First-principles data

## decomposition of surface-bound BF2 to surface-bound BF and fluorine adatom on Mo(111)
r2SCAN+rVV10//rev-vdW-DF2 results
remark: not checked against measurements
reaction energy (each species adsorbed separately): -0.29 eV